InPb2CsO6 (space group C2/m) was studied in r2SCAN+rVV10, where its D_calc equals 6.20 g cm⁻³, its energy above the lowest-energy combination of other phases equals 28 meV per atom and its cohesive energy per atom equals 4.03 eV atom⁻¹. Within r2SCAN+U, Mo2FeCdO8 (space group I-4) is found to have a D_calc of 5.74 g cm⁻³. Within r2SCAN+rVV10, SrGeTeO6 (space group P312) is found to have a D_calc of 5.31 g cm⁻³, an energy above the lowest-energy combination of other phases of -54 meV per atom and a cohesive energy per atom of 4.88 eV atom⁻¹. BaSi2O2N2 (space group Cmc2_1) was studied in r²SCAN, where its D_calc equals 4.53 g cm⁻³, its energy above the lowest-energy combination of other phases equals -5 meV per atom and its cohesive energy per atom equals 6.09 eV atom⁻¹. Within GGA-PBEsol, Tb3Ca2Si3 (space group P6_3/mcm) is found to have a D_calc of 5.39 g cm⁻³ and a density of states at the Fermi energy of 0.56 per eV per atom. Within r²SCAN, Cr5F12 (space group P-1) is found to have a D_calc of 3.66 g cm⁻³ and a cohesive energy per atom of 4.49 eV atom⁻¹. Pt4Hf (space group P4/mmm) was studied in r²SCAN, where its D_calc equals 19.98 g cm⁻³, its energy above the lowest-energy combination of other phases equals 16 meV per atom, its cohesive energy per atom equals 6.74 eV atom⁻¹ and its density of states at the Fermi energy equals 0.49 per eV per atom. Within r2SCAN+U, LiCoCrF6 (space group Cmmm) is found to have a D_calc of 3.91 g cm⁻³ and an energy above the lowest-energy combination of other phases of 15 meV per atom. Within r²SCAN, MnCoAlB2 (space group Cmcm) is found to have a D_calc of 5.87 g cm⁻³, a cohesive energy per atom of 5.12 eV atom⁻¹ and a density of states at the Fermi energy of 0.239 per eV per atom. Within r2SCAN+rVV10, Al2InCl5F2 (space group C2/m) is found to have a D_calc of 3.21 g cm⁻³, an energy above the lowest-energy combination of other phases of 53 meV per atom and a cohesive energy per atom of 4.05 eV atom⁻¹. BaPtGe2Sb (space group I4mm) was studied in r²SCAN, where its D_calc equals 8.40 g cm⁻³, its energy above the lowest-energy combination of other phases equals 13 meV per atom, its cohesive energy per atom equals 4.32 eV atom⁻¹ and its density of states at the Fermi energy equals 0.25 per eV per atom. FeCoBi2O6 (space group P4mm) was studied in r²SCAN, where its D_calc equals 7.96 g cm⁻³, its energy above the lowest-energy combination of other phases equals 30 meV per atom and its cohesive energy per atom equals 4.47 eV atom⁻¹. UGaSr2O6 (space group P2_1/c) was studied in r²SCAN, where its D_calc equals 7.10 g cm⁻³ and its cohesive energy per atom equals 6.01 eV atom⁻¹. Within r²SCAN, MnFe2SiN4 (space group P2221) is found to have a D_calc of 4.88 g cm⁻³, an energy above the lowest-energy combination of other phases of 41 meV per atom, a cohesive energy per atom of 5.10 eV atom⁻¹ and a density of states at the Fermi energy of 0.10 per eV per atom. MgMnV4O6 (space group P3m1) was studied in r2SCAN+U, where its D_calc equals 5.17 g cm⁻³ and its energy above the lowest-energy combination of other phases equals 43 meV per atom. Within rev-vdW-DF2, LiGeP (space group R-3m) is found to have a D_calc of 3.50 g cm⁻³ and a density of states at the Fermi energy of 0.039 per eV per atom. Within r²SCAN, Th2SbTe (space group R-3m) is found to have a D_calc of 9.25 g cm⁻³, an energy above the lowest-energy combination of other phases of 26 meV per atom, a cohesive energy per atom of 5.32 eV atom⁻¹ and a density of states at the Fermi energy of 0.78 per eV per atom. SrRbCl3 (space group Cmcm) was studied in r2SCAN+rVV10, where its D_calc equals 2.97 g cm⁻³, its energy above the lowest-energy combination of other phases equals 29 meV per atom and its cohesive energy per atom equals 4.01 eV atom⁻¹. Within r²SCAN, Er(OH)3 (space group P63/m) is found to have a D_calc of 6.23 g cm⁻³ and an energy above the lowest-energy combination of other phases of -7 meV per atom. Measurements on it find a density of 6.15 g/cm³ (single crystal, X-ray). Within rev-vdW-DF2, AcHBr2 (space group P6_3/mmc) is found to have a D_calc of 5.83 g cm⁻³ and an energy above the lowest-energy combination of other phases of -13 meV per atom. Within r²SCAN, In2Ca3As4 (space group Pnnm) is found to have a D_calc of 4.63 g cm⁻³, an energy above the lowest-energy combination of other phases of -17 meV per atom and a cohesive energy per atom of 3.54 eV atom⁻¹. Measurements on In2Ca3As4 (orthorhombic) find a density of 4.69 g/cm³ (calculated from X-ray cell). Within GGA-PBE, MnCrF6 (space group P-1) is found to have a D_calc of 3.58 g cm⁻³, an energy above the lowest-energy combination of other phases of 33 meV per atom and a cohesive energy per atom of 4.39 eV atom⁻¹. Within GGA-PBE, rutile-type magnesium difluoride is found to have a D_calc of 3.03 g cm⁻³, an energy above the lowest-energy combination of other phases of -3520 meV per atom and a cohesive energy per atom of 4.79 eV atom⁻¹. In experiments on it, the density is 3.2 g/cm³ (polycrystal, hot-pressed) and the cohesive energy is 4.91 eV per atom (heats of formation). BiZrSc (space group Pmmn) was studied in GGA-PBE, where its D_calc equals 7.96 g cm⁻³, its energy above the lowest-energy combination of other phases equals 111 meV per atom, its cohesive energy per atom equals 4.63 eV atom⁻¹ and its density of states at the Fermi energy equals 0.78 per eV per atom. Within r²SCAN, Rb2Ga4O7 (space group P-31m) is found to have a D_calc of 5.80 g cm⁻³ and a cohesive energy per atom of 4.50 eV atom⁻¹. Within r2SCAN+U, AlCrV2O6 (space group R3) is found to have a D_calc of 4.77 g cm⁻³ and an energy above the lowest-energy combination of other phases of 16 meV per atom. Within r²SCAN, BeLi2Cl4 (space group Fd-3m) is found to have a D_calc of 2.22 g cm⁻³, an energy above the lowest-energy combination of other phases of 45 meV per atom and a cohesive energy per atom of 3.59 eV atom⁻¹. Within r2SCAN+D4, As4S7 (space group P-1) is found to have a D_calc of 2.87 g cm⁻³ and an energy above the lowest-energy combination of other phases of 165 meV per atom. Within r²SCAN, Mg4CdZnN4 (space group R-3m) is found to have a D_calc of 3.86 g cm⁻³, an energy above the lowest-energy combination of other phases of 80 meV per atom and a cohesive energy per atom of 3.42 eV atom⁻¹. Zn6Sm2Sb7 (space group R-3m) was studied in r²SCAN, where its D_calc equals 6.19 g cm⁻³ and its density of states at the Fermi energy equals 0.158 per eV per atom. Within r²SCAN, FeTiH4 (space group R-3m) is found to have a D_calc of 4.47 g cm⁻³, an energy above the lowest-energy combination of other phases of 102 meV per atom, a cohesive energy per atom of 3.29 eV atom⁻¹ and a density of states at the Fermi energy of 0.28 per eV per atom. Within r2SCAN+rVV10, strontium titanium trioxide (space group R-3) is found to have a D_calc of 4.66 g cm⁻³, an energy above the lowest-energy combination of other phases of 142 meV per atom and a cohesive energy per atom of 6.47 eV atom⁻¹. As measured, SrTiO3 (Pm-3m) has a density of 5.13 g/cm³ (synthetic).